DFT results

| Compound | System | Theory | Remark | O 1s core-level shift (CLS) from the mean O binding energy in the pristine film [eV] |
|---|---|---|---|---|
| amorphous InGaZnO4 | O atom (of a hydroxyl; neighbours Zn at 1.95 Å (which has 4 O), Zn at 2.17 Å (4 O), In at 2.27 Å (6 O); H at 0.972 Å; 0.97 Å from the defect) at interstitial H (charge -1; as a hydroxyl; nearest metals Zn at 2.3 Å, In at 2.4 Å, Zn at 2.4 Å, Zn at 2.5 Å and Zn at 2.8 Å) | HSE06 ΔSCF on r²SCAN geometries | a learned potential made the glass; it may ionize in a larger cell; metals trap two of the electrons, and in HSE06 such forms are almost never as stable as charge +1; includes a lasting rearrangement of the glass; without the cell's charged background, about 0.2 eV higher per unit of positive charge | 1.67 |